crystal  symmetry  functional  remark  energy of mixing from ZnO and CdO in the F-43m structure [meV/atom]
cubic CdO₄Zn₃  No. 215  hybrid DFT (HSE06)  doubtful: it includes the strain energy of another functional's geometry  25.74
cubic Cd₃O₄Zn  No. 215  hybrid DFT (HSE06)  doubtful: it includes the strain energy of another functional's geometry  17.04